tetragonal scheelite LuNbO₄; GGA-PBEsol; harmonic mean of the directional hole effective masses: 1.941 mₑ
triclinic CF₅NS₂ (P-1), +2% (100) biaxial strain, out-of-plane dimension fixed; LDA (remark: doubtful); harmonic mean of the directional hole effective masses: 7.716 mₑ
tetragonal AsVO₄ (I4₁/a); r²SCAN; harmonic mean of the directional hole effective masses: 0.828 mₑ; median energy of optical transitions: 4.361 eV
orthorhombic MgZnGa₂Al₂O₈ (Imm2), -1% (001) biaxial strain; GGA-PBEsol (remark: doubtful); harmonic mean of the directional hole effective masses: 1.980 mₑ